When ScZrIr in Pnma is calculated with DFT-r2SCAN, the C11 is 144 GPa, the C12 is 92.2 GPa, the C13 is 92.5 GPa, the C22 is 180 GPa, the C23 is 108 GPa and the C33 is 189 GPa. When Gd6Zn23 in Fm-3m is calculated with DFT-r2SCAN, the C11 is 127 GPa, the C12 is 58.1 GPa and the C44 is 53.9 GPa. When AuGaRh₂ in P4/mmm, tetragonal is calculated with DFT-r2SCAN, the C11 is 266 GPa, the C12 is 156 GPa, the C13 is 171 GPa, the C33 is 256 GPa, the C44 is 95.0 GPa and the C66 is 76.7 GPa. We ran DFT-r2SCAN on Ba₂F₈Ga in P1̄, triclinic and found that its C45 is 8.3 GPa, its C46 is 0.8 GPa and its C56 is -9.0 GPa.